DFT results

r2SCAN+rVV10 run on GeS2 (amorphous), one H2O molecule, saddle-point configuration at one amorphous cell's bottleneck, nearest atom 2.58 Å from the bottleneck center in the gas-free matrix, minimum penetrant–matrix distance H–S 2.44 Å (remark: a learned potential made the glass; what the saddle joins is unconfirmed; the barrier is only a lower bound for its path; one of the path's saddles is unconfirmed, so the barrier may be too low; a lower path may be missing) finished: sum of the net Bader charges of the molecule's atoms = -0.04 e, largest bond distance within the molecule = 0.972 Å, maximum host-atom displacement = 0.70 Å, strain energy stored in the glass = 0.43 eV
r2SCAN+rVV10 run on GeSe2 (amorphous), one CH4 molecule, saddle-point configuration at one amorphous cell's bottleneck, nearest atom 1.84 Å from the bottleneck center in the gas-free matrix, minimum penetrant–matrix distance H–Se 2.52 Å (remark: a learned potential made the glass; the gas only turns or shifts at the saddle; the barrier is only a lower bound for its path; a lower path may be missing) finished: sum of the net Bader charges of the molecule's atoms = -0.05 e, largest bond distance within the molecule = 1.091 Å, maximum host-atom displacement = 1.62 Å, strain energy stored in the glass = 0.68 eV
r2SCAN+rVV10 run on SnO2 (amorphous), one H2 molecule, static geometry at the minimum-energy site of one simulation cell, centre 1.55 Å from the closest atom of the guest-free glass, closest contact H···O = 2.14 Å (remark: a learned potential made the glass; bonds of the glass change; for the intact gas, which may also react with the glass) finished: sum of the net Bader charges of the molecule's atoms = 0.00 e, bond length r of the molecule = 0.762 Å, maximum host-atom displacement = 0.90 Å, strain energy stored in the glass = 0.13 eV, ΔE_strain remaining in the host after gas removal = 0.04 eV
r2SCAN+rVV10 run on amorphous SiO2 (OH/Si = 1/6, modeled as Si36O75H6), one Cl2 molecule, static geometry at the minimum-energy site of one simulation cell, centre 3.03 Å from the closest atom of the guest-free glass, closest contact Cl···H = 2.29 Å (remark: the glass is a bond-switching model) finished: sum of the net Bader charges of the molecule's atoms = -0.02 e, bond length r of the molecule = 2.001 Å, maximum host-atom displacement = 1.15 Å, strain energy stored in the glass = 0.10 eV
r2SCAN+rVV10 run on Si-rich hydrogenated amorphous silicon nitride (a-SiN:H, 13 at.% H, Si52N56H16 supercell), one H2 molecule, at one cell's bottleneck, in a ring of 7 Si and 6 N atoms, centred 1.87 Å from the nearest atom of the undisturbed glass, closest contact H to Si 1.97 Å, at the transition state (remark: the glass is a bond-switching model) finished: sum of the net Bader charges of the molecule's atoms = -0.05 e, bond length r of the molecule = 0.751 Å, maximum host-atom displacement = 0.33 Å, strain energy stored in the glass = 0.31 eV
r2SCAN+rVV10 run on Sc2O3 (amorphous), one H2 molecule, at one cell's bottleneck, in a ring of 4 Sc and 4 O atoms, centred 1.6 Å from the nearest atom of the undisturbed glass, closest contact H to O 1.69 Å, at the transition state (remark: a learned potential made the glass; for the intact gas, which may also react with the glass; the top is approximate, as no saddle converged) finished: sum of the net Bader charges of the molecule's atoms = -0.04 e, bond length r of the molecule = 0.769 Å, maximum host-atom displacement = 0.55 Å, strain energy stored in the glass = 0.64 eV